With DD-PBE0 on HSE06 geometries, we obtain for Li on Al's site next to Ti on Al's site in wurtzite AlN [P63mc] (charge -2, spin 1/2, about Cs symmetry, nucleus: Al with 4 N at 1.86 to 1.92 Å, 3.26 Å from the atom with the most spin, mean of 2 alike) a ²⁷Al CQ of -3.87 MHz and an integrated spin magnetization in the atom's Voronoi volume of 0.005 electrons.